Calculated properties

Task: estimate the r2SCAN result for Cu1 F5 Rb2 (space group P4/mmm).
Answer: energy of formation -2.44 eV per atom

Q: What does r2SCAN give for tetragonal TmAgTe2?
A: The energy of formation is -1.06 eV per atom.

Task: estimate the r2SCAN result for Er2 Pt1 S1 (space group Cmcm).
Answer: energy of formation -1.84 eV per atom

Task: estimate the r2SCAN result for SrBi2O4 (space group C2/m).
Answer: energy of formation -1.85 eV per atom

Q: What does r2SCAN+rVV10 give for As2 Se2 Te1 (space group P2$_1$/c)?
A: The energy of formation is -0.10 eV per atom.

Q: What does LDA give for N8 Y5 Zr3 (space group R-3m)?
A: The energy of formation is -2.12 eV per atom.

Task: estimate the r2SCAN+U+rVV10 result for Cu5 O10 P2 (space group P-1).
Answer: energy of formation -1.53 eV per atom

As measured, BaO (Fm-3m) has a formation enthalpy of -553.5 kJ/mol.
Q: What does r2SCAN give for B1 BaO?
A: The energy of formation is -2.76 eV per atom.

Q: What does r2SCAN give for ordered Ga$_{0.5}$Al$_{0.5}$Te (space group P-6m2)?
A: The energy of formation is -0.46 eV per atom.

Q: What does r2SCAN+rVV10 give for Cu4 Zn5 (space group P4/mmm)?
A: The energy of formation is -0.05 eV per atom.

Task: estimate the r2SCAN result for Ba24 O40 Ru1 Sn7 (space group C2).
Answer: energy of formation -2.52 eV per atom

Q: What does r2SCAN give for SrSiP2 (space group C2/c)?
A: The energy of formation is -0.84 eV per atom.

Experimentally, N1 Re2 (phase not stated) has a formation enthalpy of 1 kcal/mol, or 0.0145 eV/atom (298 K).
Task: estimate the r2SCAN result for N1 Re2 (space group P6$_3$/mmc).
Answer: energy of formation -0.05 eV per atom

Task: estimate the r2SCAN+rVV10 result for O7 Si2 Sr1 Zr1 (space group P2$_1$/c).
Answer: energy of formation -3.39 eV per atom

Task: estimate the HSE06 result for Hf1 Te3 Tl2 (space group P2$_1$/m).
Answer: energy of formation -0.69 eV per atom

Q: What does r2SCAN give for Ga3 Ir4 Mn1 (space group Pmmm)?
A: The energy of formation is -0.47 eV per atom.